DFT results

We ran RPBE on r²SCAN+rVV10 geometries on an orthorhombic (Pca2_1) ZrO$_{2}$(111) ferroelectric capacitor with Ru(0001) electrodes at zero bias (6 cation planes thick, hcp Ru strained to fit the film, abrupt single-domain model, polarization counted from cubic fluorite, with 1/2 F added for each outermost cation at its top interface, polarized toward the top interface) (remark: the same calculation in HSE06 missed its lab check; rough, as the potential in the film isn't linear; the film became distorted at an interface) and found that its conduction-band offset from the electrode Fermi level (P away from the interface) is 1.54 eV, its electron Schottky barrier height with polarization pointing toward the interface is 1.72 eV, its E$_{F}$ − E$_{V}$ at the interface that the polarisation points away from is 2.46 eV and its hole Schottky barrier height with polarization pointing toward the interface is 2.28 eV.
We ran LDA on r²SCAN+rVV10 geometries on an orthorhombic (Pca2_1) Hf$_{0.5}$Zr$_{0.5}$O$_{2}$(001) ferroelectric capacitor with Mo(110) electrodes at zero bias (8 cation planes thick, ordered alloy, bcc Mo strained to fit the film, abrupt single-domain model, polarization counted from cubic fluorite, with Hf in place of all the outermost cations at its top interface, polarized away from the top interface) (remark: the same calculation in HSE06 missed its lab check) and found that its conduction-band offset from the electrode Fermi level (P away from the interface) is 1.24 eV, its electron Schottky barrier height with polarization pointing toward the interface is 1.33 eV, its E$_{F}$ − E$_{V}$ at the interface that the polarisation points away from is 2.74 eV and its hole Schottky barrier height with polarization pointing toward the interface is 2.65 eV.
We ran PBEsol with a finer k-mesh on r²SCAN+rVV10 geometries on a short-circuited TiN(111)/Hf$_{0.5}$Zr$_{0.5}$O$_{2}$(001)/TiN(111) capacitor with a polar Pca2_1 film and Ti-terminated electrodes (8 cation planes thick, ordered alloy, rock-salt TiN strained to fit the film, abrupt single-domain model, polarization counted from cubic fluorite, with V in place of all the outermost cations and 1/2 O added for each outermost cation at its top interface, polarized away from the top interface) (remark: the same calculation in HSE06 missed its lab check; some inner layers became distorted; sensitive to spin) and found that its conduction-band offset from the electrode Fermi level (P away from the interface) is 1.90 eV, its electron Schottky barrier height with polarization pointing toward the interface is 0.44 eV, its E$_{F}$ − E$_{V}$ at the interface that the polarisation points away from is 2.15 eV and its hole Schottky barrier height with polarization pointing toward the interface is 3.60 eV.
When a short-circuited ZrB$_{2}$(0001)/ZrO$_{2}$(001)/ZrB$_{2}$(0001) capacitor with a polar Pca2_1 film and B-terminated electrodes (8 cation planes thick, AlB2-type ZrB2 strained to fit the film, abrupt single-domain model, polarization counted from cubic fluorite) is calculated with PBEsol on r²SCAN+rVV10 geometries (remark: the same calculation in HSE06 missed its lab check), the electron Schottky barrier height with polarization pointing toward the interface is 1.82 eV and the hole Schottky barrier height with polarization pointing toward the interface is 2.07 eV.